DFT results

Calculations on β-niobium subcarbide with r2SCAN yield a formation energy of -0.57 eV per atom. When Nb2C (hexagonal) is measured, the formation enthalpy is -186.2 kJ/mol (298 K).
Calculations on Li2V2O5(SO4) (Cc) with r2SCAN+U yield a formation energy of -2.15 eV per atom.
With PBE, we obtain for hexagonal Sc6RuPd2 (P-62m) a formation energy of -0.55 eV per atom.
With r2SCAN, we obtain for monoclinic iodine(V) oxide (P21/c) a formation energy of -0.22 eV per atom. In the lab, it shows a formation enthalpy of -158.1 kJ/mol (298 K).
With r2SCAN, we obtain for tetragonal MgPt2Zn (I4/mmm) a formation energy of -0.78 eV per atom.
Calculations on Ti2NbC (P63/mmc) with r2SCAN yield a formation energy of -0.45 eV per atom.
Calculations on orthorhombic Cs2Ni3Se4 (Fmmm) with PBE yield a formation energy of -0.66 eV per atom.
With r2SCAN+rVV10, we obtain for Ta2Nb2O5F10 (Imm2) a formation energy of -3.21 eV per atom.
With HSE06, we obtain for cubic trilithium tantalate (I-43m) a formation energy of -2.58 eV per atom.
Calculations on orthorhombic GaTeCl (Pnnm) with PBE yield a formation energy of -0.74 eV per atom.
With r2SCAN+U, we obtain for Cs3V7O16 (P-1) a formation energy of -2.45 eV per atom.
Calculations on trigonal RbBaNbO4 (P-3m1) with PBE yield a formation energy of -2.62 eV per atom.